- H2* → 2 H* on (CH3)3CN-precovered Mo(110) (2.9 (CH3)3CN/nm²), slab area 1.75 × 10⁻¹⁴ cm² per cell: rev-vdW-DF2 (remark: this method missed its lab check on clean surfaces' barriers) activation barrier for the back reaction starting from separately adsorbed products 1.22 eV, Ea,app (from the gas-phase reactant) -0.31 eV